r2SCAN predicts that Ru segregated at the Σ3 (112)[1-10] symmetric tilt grain boundary in fcc Rh (one Rh atom replaced by solute per 0.71 nm² of GB, 0.5 Å from the boundary plane) (remark: this method missed its lab check) has a dopant or impurity segregation energy, bulk Rh substitutional site as zero (negative if trapped) of 0.07 eV.